Crystal & Space group & Method & Calculated bandgap energy [eV] \\
\hline
orthorhombic ordered BeTe₀.₂₅Se₀.₇₅ & Pmn2₁ & HSE06 & 3.67 \\